| Crystal | System | Functional | Remark | Equilibrium charge state for E_F = E_VBM of a-InGaZnO4 [e] | q at E_F = E_CBM of amorphous InGaZnO4 [e] |
|---|---|---|---|---|---|
| an O vacancy with added N near the interface of amorphous Al2O3 on amorphous InGaZnO4 | 1.4 Å into the amorphous Al2O3 from interface 2 | HISS | one site in one model; shallow levels aren't counted; includes a wider rearrangement of the stack; a charge that is stable in HSE06 wasn't tried in r2SCAN | 3 | -1 |
| an O vacancy with added S near the interface of amorphous SiO2 on amorphous InGaZnO4 | 0.8 Å into the amorphous InGaZnO4 from interface 1 | HSE06 | one site in one model; shallow levels aren't counted; includes a wider rearrangement of the stack | 4 | 0.00 |